- (111) face of silicon with one hydrogen atom chemisorbed on each outermost atom, band of the Si-H stretch of SiH bonded to three Si (4 modes per cell) at the reacting site before the step Si-H* + MoO2Cl2 → Si-MoO2Cl* + HCl, 1.2 nm² per periodic cell: rev-vdW-DF2 (remark: not checked against measurements) surface-normal component of the infrared intensity per cell 61 km/mol